First-principles data

GeSi2O6 (C222), +1.6% biaxial strain in the (001) plane, other dimensions held | GGA-PBE (remark: doubtful: it includes the strain energy of another functional's geometry) | energy relative to the unstrained structure: -7.851 meV/atom
CsTlAs2F12 (P-1), -1.2% biaxial strain in the (001) plane | GGA-PBEsol | energy relative to the unstrained structure: 0.327 meV/atom | mean biaxial stress (tension positive): -0.268 GPa
Nb1 S2 Se6 W3 (Cm), +0.8% biaxial strain in the (001) plane | GFN1-xTB (tight binding) | energy relative to the unstrained structure: 0.947 meV/atom | mean biaxial stress (tension positive): 0.957 GPa
wurtzite MgTe, -4.5% biaxial strain in the (0001) plane | MACE-MPA-0+D3(BJ) (machine-learned potential) | energy relative to the unstrained structure: 33.48 meV/atom | mean biaxial stress (tension positive): -3.751 GPa
In2 Mg5 (C2/m), +3% biaxial strain in the (100) plane | PET-MAD-S 1.6 (machine-learned potential) (remark: doubtful) | energy relative to the unstrained structure: 9.583 meV/atom | mean biaxial stress (tension positive): 2.136 GPa
Mg2 O6 Si1 Ti1 (R3), +2% uniaxial strain along [0001] | r²SCAN (remark: doubtful: it includes the strain energy of another functional's geometry) | energy relative to the unstrained structure: 7.410 meV/atom
Na4AgAlSn2 (C2/m), +2% uniaxial strain along [001] | PET-OMAD-S (machine-learned potential) | energy relative to the unstrained structure: 1.208 meV/atom | applied uniaxial stress (σ > 0 for tension): 0.716 GPa
Sn5SiGe6 (P3m1), -1% biaxial strain in the (11-20) plane | GFN1-xTB (tight binding) | energy relative to the unstrained structure: 1.252 meV/atom | mean biaxial stress (tension positive): -0.822 GPa